formula  case  theory  remark  mean electrostatic potential at the upper layer's atoms minus the lower's [mV]
2L α-In2Se3 (AbBcA/BaCcB, tetrahedral sides outward)  strain: +1% biaxial, stacking order: bottom → top, anions: uppercase  HSE06 on r2SCAN+rVV10 geometries  not checked against measurements  11.3
an antiparallel bilayer of SnS2 in AbC AcB stacking  under a vertical pressure of 8 GPa, sites lettered from the bottom, anions in capitals  HSE06 on r2SCAN+rVV10 geometries  not checked against measurements  68.9
a parallel bilayer of InSe in AbbA BccB stacking  under a vertical pressure of 8 GPa, sites lettered from the bottom, anions in capitals  rev-vdW-DF2 with spin-orbit coupling  not checked against measurements  -1.0